Simulation summary

At the r²SCAN level, Mg3Pd2Al9 (Immm) shows an electronic DOS at the Fermi energy of 0.28 per eV per atom.
According to r²SCAN, ZrAu4In (Cmmm) has an electronic DOS at the Fermi energy of 0.18 per eV per atom.
At the r²SCAN level, AuIn7 (Fm-3m) shows an electronic DOS at the Fermi energy of 0.37 per eV per atom.
According to r²SCAN, NaEuGa4 (P-6m2) has an electronic DOS at the Fermi energy of 0.54 per eV per atom.